Compound	Space group	System	Method	Remark	Result
Y3CuAl5(10-10) surface	#189	6.0 Å film	GGA-PBEsol	-	density of electronic states g(E) within roughly 0.2 eV on either side of the Fermi level 0.819 states/eV per atom
BaCa2Mg	#123	-	WC	-	density of electronic states g(E) within roughly 0.2 eV on either side of the Fermi level 1.323 states/eV per atom; mean carrier speed at the Fermi energy 2.629 10⁵ m/s
ScHfP2	R-3m	-	r2SCAN-L	-	density of electronic states g(E) within roughly 0.2 eV on either side of the Fermi level 0.356 states/eV per atom; mean carrier speed at the Fermi energy 6.733 10⁵ m/s
HfTiNb2Ge2	#107	-	TM	-	density of electronic states g(E) within roughly 0.2 eV on either side of the Fermi level 0.516 states/eV per atom
Cu2GeSeTe2	Imm2	(100) surface, 8.5 Å film	rVV10	doubtful	density of electronic states g(E) within roughly 0.2 eV on either side of the Fermi level 0.347 states/eV per atom
SrLaPt2P2(11-20) surface	#164	8.3 Å film	GGA-PBEsol	-	density of electronic states g(E) within roughly 0.2 eV on either side of the Fermi level 0.647 states/eV per atom
Sr2Ni3(1 0 0) surface	#71	4.2 Å film	HISS	-	density of electronic states g(E) within roughly 0.2 eV on either side of the Fermi level 0.762 states/eV per atom
Co3Pt4Cu(1 1 0) surface	#123	9.5 Å film	optB88-vdW	-	density of electronic states g(E) within roughly 0.2 eV on either side of the Fermi level 1.230 states/eV per atom; DOS spin polarization near EF -68.79 %; maximum spin magnetic moment on a single atom 2.040 Bohr magnetons